Computed values

Q: What does DFT (r2SCAN) give for a Ga atom (neighbours O at 1.83, 1.87 and 1.88 Å; H at 1.62 Å; nearest metal Ga at 2.97 Å; 1.62 Å from the defect) at an O vacancy holding one H (charge -1; as H on metal; the missing O was bonded to 1 In, 1 Ga and 2 Zn; nearest metals Ga at 1.9 Å, Zn at 2.0 Å, In at 2.2 Å, Zn at 2.7 Å and Ga at 3.5 Å) in amorphous InGaZnO4 of low density (5.53 g/cm³) (remark: not checked against measurements; a learned potential made the glass; it may ionize in a larger cell; metals trap two of the electrons, and in HSE06 such forms are almost never as stable as charge +1; without the cell's charged background, about 0.2 eV higher per unit of positive charge; with the core hole its sign may differ)?
A: The initial-state gallium 1s core-electron binding energy minus its mean value in the film without defects is 0.47 eV and the initial-state Ga 1s core-level shift (CLS) from the same atom's binding energy in the pristine structure is 0.45 eV.